Task: estimate the r²SCAN+rVV10 result for the reaction Si-O + H2 → Si-H + H-O of one molecule with one Si-O bond in amorphous Al2SiO5 (at one 1.61 Å bond picked for a low product, with the attacked Si bonded to 4 O, and the leaving O to 1 Si and 1 Al at an angle of 113° to the bond, in the product) (remark: a learned potential made the glass; other bonds change too).
Answer: leaving-group distance d(Si–O_lg) at the attacked Si 2.95 Å, Si–H attack distance (target atom to the attacking atom of the molecule) 1.46 Å, distance between the attacking H of the molecule and the transferred H 3.14 Å and distance between the leaving-group oxygen and the transferring hydrogen 0.96 Å